Computed values

r2SCAN + T-matrix and Boltzmann transport predicts that Ge on As's site in zinc-blende AlAs (F-43m) (charge +1, 2 unpaired electrons, no free-carrier scattering, 1e20 defects/cm³) (remark: this method missed its lab check on dopants that give free carriers; the defect's scattering is probably a little low; leaves out scattering by the defect's spin or reorientation; rough, as its electronic state depends on the k-points; sensitive to a small gap between the defect's levels) has a κL reduction at room temperature of 66 % and an additional thermal resistivity at room temperature of 19 m K/kW.

r2SCAN + T-matrix and Boltzmann transport predicts that Ti on C's site in C (Fd-3m) (charge -1, 1 unpaired electron, no free-carrier scattering, 1e20 defects/cm³) (remark: this method missed its lab check on dopants that give free carriers; leaves out scattering by the defect's spin or reorientation; rough, as its electronic state depends on the k-points) has a κL reduction at room temperature of 80 % and an additional thermal resistivity at room temperature of 1.7 m K/kW.

r2SCAN + T-matrix and Boltzmann transport predicts that the nitrogen interstitial (N_i) in zinc blende BP (#216) (1E20 defects/cc, defect charge -1, free-carrier scattering off) (remark: this method missed its lab check on dopants that give free carriers; may not be converged in the phonon mesh; rough, as an atom is too loosely held to be harmonic) has a κL reduction at room temperature of 46 % and an additional thermal resistivity at room temperature of 1.8 m K/kW.

r2SCAN + T-matrix and Boltzmann transport gives Na on C's site in 3C-SiC (F-43m) (charge +2, 1 unpaired electron, Na relaxed off the site, no free-carrier scattering, 1e20 defects/cm³) (remark: this method missed its lab check on dopants that give free carriers; the defect's scattering is probably a little low; leaves out scattering by the defect's spin or reorientation; rough, as an atom is too loosely held to be harmonic) a κL reduction at room temperature of 69 % and an additional thermal resistivity at room temperature of 4.4 m K/kW.

PBEsol (partly with r2SCAN force constants) + T-matrix and Boltzmann transport predicts that boron replacing hafnium (BHf) in monoclinic HfO2 (#14) (q = +3, B relaxed off-site to a vacancy–interstitial-like geometry, no electron–phonon scattering, defect density 1e20 cm⁻³, isotropic average) (remark: the same calculation in r2SCAN missed its lab check on dopants that give free carriers; the defect's scattering is probably a little low; the host's anharmonic force constants fit less well than usual) has a κL reduction at room temperature of 30 % and an additional thermal resistivity at room temperature of 32 m K/kW.

r2SCAN + T-matrix and Boltzmann transport gives W on Ga's site in zinc-blende GaAs (F-43m) (neutral, 1 unpaired electron, 1e20 defects/cm³) (remark: this method missed its lab check; leaves out scattering by the defect's spin or reorientation; rough, as the forces aren't linear in the displacement; the force constants are rough; sensitive to a small gap between the defect's levels) a κL reduction at room temperature of 40 % and an additional thermal resistivity at room temperature of 16 m K/kW.